Calculated properties

crystal, space group, system, method, remark, result
damiaoite (PtIn2), -, "Cr incorporated on the In sublattice, site fraction 1/16", r2SCAN, "doubtful: a missing or small moment may come from starting with too little spin, or none", cell length a 6.372 Å; average distance from the dopant site to its 4 nearest neighbors 2.573 Å; lattice volume change on a per-atom basis -1.813 %
NbMnIrAl, F-43m, -, HISS, doubtful, calculated smallest direct gap 1.359 eV
SnGeS2Se2, P21/m, "two-dimensional (2D) nanosheet, layer count 4", HISS, -, calculated smallest direct gap 1.338 eV; harmonic mean of the directional hole effective masses 0.431 m_e
ScV3B8, P6/mmm, "neutral antisite vanadium on the Sc sublattice, 48-atom supercell, referenced to the pure elements", PBEsol, -, defect formation enthalpy ΔHf 0.96 eV
TiIr2, Cmmm, "(010)-oriented surface, 5.9-Å-thick slab", r2SCAN, -, surface energy γ 3.17 J m-2
V2Ir3Al, P4/mmm, "(110)-oriented surface, 7.9-Å-thick slab", rMS-RPBEl, -, density of electronic states g(E) within roughly 0.2 eV on either side of the Fermi level 0.997 states/eV per atom
Ga3AlP2Sb2, R3m, "(11-20)-oriented surface, 6.1-Å-thick slab", PBEsol, -, surface energy γ 0.63 J m-2
Nb2In5, P4/mbm, "(100)-oriented surface, 5.0-Å-thick slab", r2SCAN+D3(BJ), -, vacuum work function 4.47 eV
CaLa2Zn3, P4/mmm, -, PET-OMat-S (machine-learned potential), -, "elastic modulus C44 27.06 GPa; Poisson's ratio (Voigt–Reuss–Hill average) 0.266; vL (polycrystal) 3.551 km s⁻¹; speed of sound (shear waves, polycrystal) 2.005 km s⁻¹; θD from the mean sound velocity 223.4 K"
Sc3Pt2Ga3, P-62m, "(10-10) surface, 6.1 Å film", PBEsol, doubtful, density of electronic states g(E) within roughly 0.2 eV on either side of the Fermi level 0.741 states/eV per atom
Rb2RhF6, P-3m1, "K incorporated on the Rb sublattice, site fraction 1/6", HSE12, doubtful, calculated widest DOS gap near the Fermi level EF 2.924 eV
Mo3S5Te, Cm, -, rVV10, -, me* 0.71 m_e